r2SCAN ΔSCF predicts that non-crystalline In–Ga–Zn oxide with [In]:[Ga]:[Zn] = 1:2:1 (non-defective cell, melt-quench realization 4) (remark: such values missed their lab check; a learned potential made the glass) has a Δ[E_B(O 1s) − E_B(In 3d)] (mean binding energies, relative to crystalline In2O3) of 0.13 eV, a change in mean [BE(O 1s) − BE(Ga 2p)] vs. crystalline β-Ga2O3 of -0.24 eV and a Δ[E_B(O 1s) − E_B(Zn 2p)] (mean binding energies, relative to crystalline ZnO) of -0.25 eV.
HSE06 ΔSCF on r2SCAN geometries gives non-crystalline In–Ga–Zn oxide with [In]:[Ga]:[Zn] = 4:2:3 (non-defective cell, melt-quench realization 5) (remark: such values missed their lab check; a learned potential made the glass) a Δ[E_B(O 1s) − E_B(In 3d)] (mean binding energies, relative to crystalline In2O3) of 0.09 eV, a change in mean [BE(O 1s) − BE(Ga 2p)] vs. crystalline β-Ga2O3 of -0.30 eV and a Δ[E_B(O 1s) − E_B(Zn 2p)] (mean binding energies, relative to crystalline ZnO) of -0.37 eV.